First-principles data

ωB97M-V/SMD//B3LYP-D4 gives the first intermediate of Si–O bond scission in Si(OH)3-OSi(OH)3 (SiO2 cluster model) by HF in water (1 further explicit water, etchant at 1 mol/L, associative path; at this point: adduct) a Si-O Wiberg bond order (bond to the leaving group) of 0.55, an intrinsic atomic orbital charge on the central Si of 1.93 e, an intrinsic atomic orbital charge on the leaving O of -1.05 e and a Si-F Wiberg bond order (new bond) of 0.49.